Calculated properties

transition-state theory on rev-vdW-DF2//r²SCAN+rVV10 predicts that the reaction Hf(NMe2)4 → Hf(NMe2)3* + NMe2* (Hf(NMe2)4 = tetrakis(dimethylamido)hafnium) at a full inhibitor layer of aniline (bound by aniline + OH* → C6H6N* + H2O; 4.6 per nm²), less one molecule per cell, on surface-hydroxylated (-111)-oriented monoclinic HfO2 carrying 2.3 terminally bound and 2.3 bridged OH per nm² (1.31 nm² supercell, gas pressure 10 Pa) (remark: not checked against measurements; from a constrained structure, not a true saddle; with estimated vibrations) has a log10 of the forward rate constant from the adsorbed state (s⁻¹) at 250 °C of -36.0.